DFT results

alpha-cristobalite SiO<sub>2</sub>(101) with mixed OSiMe3/OH termination (2.4 and 2.4 groups/nm², respectively), band of the umbrella of CH3 bonded to Si (the lower in wavenumber of 2 such; one mode per cell) at the reacting site after the step O-H* + HfCl4 → O-HfCl3* + HCl, 1.6 nm² supercell / rev-vdW-DF2 (remark: not checked against measurements; one of several forms of this termination; the product may have lower forms) / I<sub>IR</sub> per cell (E ⊥ surface) 0.7 km/mol